Calculated properties

Ga2SiS (I-42d)
functional: hybrid DFT (HSE06)
energy of formation: -0.32 eV/atom

trigonal SnGe₁₁ (P31m), neutral Ge monovacancy (V(Ge)) (site 5 of 5), supercell of 36 atoms
functional: TM
calculated gap between filled and empty levels: 0.000 eV

Zr2Ni4GaSb (C2/m)
functional: hybrid DFT (HSE06)
calculated band gap: 0.00 eV

CaCo2BP (I4mm), Mn substituting for Co, 1 in 10
functional: optB88-vdW
remark: doubtful: it includes the strain energy of another functional's geometry
substitution energy: 0.28 eV